DFT results

## Cu₃V₁₃ (P4/mmm, No. 123)
MACE-MPA-0 (machine-learned potential) results
bulk modulus B_0: 160 GPa

## AsCaCdCl (P6̄m2, No. 187)
GGA-PBEsol results
bulk modulus B_0: 42 GPa

## CGe₃ (P3m1, No. 156)
GGA-PBEsol results
bulk modulus B_0: 87 GPa

## YScGaN3 (Cm)
PET-OMat-S (machine-learned potential) results
bulk modulus B_0: 135 GPa

## Ba₄Cr₂MoO₁₂W (I4/mmm, No. 139)
MACE-MPA-0 (machine-learned potential) results
remark: not the ground state
bulk modulus B_0: 135 GPa

## CdS₂TeZn₂ (Imm2, No. 44)
GGA-PBE results
bulk modulus B_0: 54 GPa

## Nb2TiMoO8 (Pmmm)
PET-OMat-S (machine-learned potential) results
remark: doubtful: it relaxed to a cell whose proportions differ from the given one's by over 8%
bulk modulus B_0: 203 GPa

## alpha-cristobalite germanium dioxide
r²SCAN results
bulk modulus B_0: 21 GPa
observed: GeO2 (rutile, P42/mnm): bulk modulus 265 GPa

## CoAg (P-3m1)
MACE-MPA-0 (machine-learned potential) results
bulk modulus B_0: 123 GPa

## Al₂RhRu (Fm3̄m, No. 225)
MACE-MPA-0 (machine-learned potential) results
bulk modulus B_0: 212 GPa

## fcc rhodium
r2SCAN+rVV10 results
bulk modulus B_0: 291 GPa
observed: bulk modulus 270.4 GPa (298 K, isothermal)

## O₆Sr₂TiZr (P4/mmm, No. 123)
GGA-PBE results
bulk modulus B_0: 160 GPa

## Al₂BiO₆V (R3, No. 146)
PET-OMat-S (machine-learned potential) results
bulk modulus B_0: 164 GPa

## Cd₂HgSSe₂ (I4̄m2, No. 119)
Stillinger-Weber (force field) results
bulk modulus B_0: 55 GPa

## CaNb₂O₆Ta (Amm2, No. 38)
SevenNet-l3i5 (machine-learned potential) results
bulk modulus B_0: 135 GPa

## Ga2BAs2Sb (Cm)
PET-OMat-S (machine-learned potential) results
bulk modulus B_0: 68 GPa